When neutral Al on the Pt site (Al_Pt) in Al4NiPtCo2 (No. 166) (supercell of 32 atoms) is calculated with HSE (remark: doubtful), the net magnetic moment of the simulation cell (spin only) is 12.15 μB.
When O incorporated on the F sublattice (O_F) (site 2 of 2) in MnAg2F6 (No. 12) (5.56% O substitution) is calculated with GGA-PBEsol, the net magnetic moment of the simulation cell (spin only) is 8 μB and the largest local spin magnetic moment μ_spin is 2.533 μB.
When F incorporated on the O sublattice (F_O) (site 1 of 2) in PuNa5O6 (No. 12) (1/18 substitution) is calculated with rVV10+U, the net magnetic moment of the simulation cell (spin only) is 4 μB and the largest local spin magnetic moment μ_spin is 2.182 μB.
When a neutral vacancy on the K sublattice (V_K) in AgK2Fr3Sb2 (No. 166) (supercell of 32 atoms) is calculated with r²SCAN, the net magnetic moment of the simulation cell (spin only) is 0.982 μB and the largest local spin magnetic moment μ_spin is 0.058 μB.
We ran r²SCAN+rVV10 on Al incorporated on the Co sublattice (Al_Co) in AuCo4Zr (No. 216) (1/16 substitution) (remark: doubtful) and found that its net magnetic moment of the simulation cell (spin only) is 22.59 μB.
We ran r²SCAN+rVV10 on Cu incorporated on the Si sublattice (Cu_Si) in Mg2SiO4 (No. 164) (1/6 substitution) and found that its net magnetic moment of the simulation cell (spin only) is 3 μB and its largest local spin magnetic moment μ_spin is 1.041 μB.
We ran DFT-LDA on S incorporated on the I sublattice (S_I) (site 3 of 6) in MgI2 (No. 156) (1/24 substitution) and found that its net magnetic moment of the simulation cell (spin only) is 1 μB and its largest local spin magnetic moment μ_spin is 0.354 μB.
We ran BEEF-vdW on Zn incorporated on the Cu sublattice (Zn_Cu) in spinel GeCu2O4 (No. 141) (1/8 substitution) (remark: not the ground state) and found that its net magnetic moment of the simulation cell (spin only) is 6.987 μB and its largest local spin magnetic moment μ_spin is 0.613 μB.
When Re substituting for Cu in stannite Cu2ZnGeSe4 (I-42m) (1 in 8) is calculated with BEEF-vdW (remark: doubtful), the net magnetic moment of the simulation cell (spin only) is 0.349 μB and the largest local spin magnetic moment μ_spin is 0.107 μB.
When Pb incorporated on the Cu sublattice (Pb_Cu) in NiCuK2F6 (No. 139) (1/4 substitution) is calculated with TM (remark: doubtful: the moment doesn't fit the electron count, so bands are partly filled on this k-mesh), the net magnetic moment of the simulation cell (spin only) is 10.12 μB and the largest local spin magnetic moment μ_spin is 1.717 μB.
When a neutral interstitial Cu atom (Cu_i) in InZnMoF6 (No. 149) (supercell of 27 atoms) is calculated with GGA-PBEsol, the net magnetic moment of the simulation cell (spin only) is 10 μB and the largest local spin magnetic moment μ_spin is 1.919 μB.
When Nb incorporated on the Ge sublattice (Nb_Ge) in chalcopyrite-type ZnGeP2 (1/8 substitution) is calculated with optPBE-vdW, the net magnetic moment of the simulation cell (spin only) is 0.998 μB and the largest local spin magnetic moment μ_spin is 0.564 μB.